Calculated properties

According to a mean-field microkinetic model on RPBE//rev-vdW-DF2 (worse than guessing on published processes), Rh-on-Rh(211) thermal ALD (precursor: Rh(EtCp)(1,3-CHD), reactant: O3) (doses: 10 Pa for 2 s then 100 Pa for 10 s, with 5 s purges, chd: 1,3-cyclohexadiene) (remark: this model missed its lab check; every site acts as a step edge in the model; the precursor already loosens a ligand as it lands; the model has no sink for the precursor's carbon, so any that stays limits growth; no sign that the precursor is stable; crowding rests on a rough rule; saturation is unsure, as dense layers rebuild the surface) has an ALD window upper limit (scan range 50–400 °C) of 175 °C.
According to a mean-field microkinetic model on r²SCAN+rVV10//rev-vdW-DF2 (worse than guessing on published processes), Mo thermal ALD on Mo(111) (precursor: Mo(allyl)Cp(CO)2, reactant: O2) (doses: 10 Pa for 2 s then 100 Pa for 10 s, with 5 s purges) (remark: this model missed its lab check; the growth of metal is probably false, as such processes give oxides; the precursor already loosens a ligand as it lands; the model has no sink for the precursor's carbon, so any that stays limits growth; no sign that the precursor is stable; saturation is unsure, as dense layers rebuild the surface) has an ALD window upper limit (scan range 50–400 °C) of 400 °C.
According to a mean-field microkinetic model on rev-vdW-DF2 (worse than guessing on published processes), thermal (plasma-free) ALD of Ir on Ir(100), Ir(acac)(CO)2 + H2 chemistry (doses: 10 Pa for 2 s then 100 Pa for 10 s, with 5 s purges, acac: acetylacetonate) (remark: this model missed its lab check; the model has no sink for the precursor's carbon, so any that stays limits growth; no sign that the precursor is stable; the precursor may go on decomposing, so the real window may end far lower; the film may be impure) has an ALD window upper limit (scan range 50–400 °C) of 400 °C.
At the level of a mean-field microkinetic model on rev-vdW-DF2 (worse than guessing on published processes), thermal atomic layer deposition of ruthenium on Ru(10-11) with (ethylbenzene)(1,3-butadiene)ruthenium (EBBDRu) followed by O3 and then H2 (doses: 10 Pa for 2 s then 100 Pa for 10 s then 100 Pa for 10 s, with 5 s purges, PhEt: ethylbenzene) (remark: this model missed its lab check; the precursor already loosens a ligand as it lands; the model has no sink for the precursor's carbon, so any that stays limits growth; no sign that the precursor is stable; saturation is unsure, as dense layers rebuild the surface; the precursor may go on decomposing, so the real window may end far lower; the film may be impure) shows an ALD window upper limit (scan range 50–400 °C) of 400 °C.